First-principles data

crystal; system; theory; remark; shift of the valence band edge on doping (aligned at the host's cores) [eV]; spectral weight kept by the valence band edge [%]; share of the valence band edge on Sn [%]; shift of the conduction band edge on doping (aligned at the host's cores) [eV]; spectral weight kept by the conduction band edge [%]; share of the conduction band edge on Sn [%]
Sn-doped GaN (P63mc, 6.25% of Ga sites substituted, 2.7×10²¹ cm⁻³); periodically repeated neutral dopants, lattice constants fixed at the undoped r2SCAN values, no SOC; TASK on r²SCAN geometries; not checked against measurements; -0.075; 97; 0.8; -0.419; 93; 8.1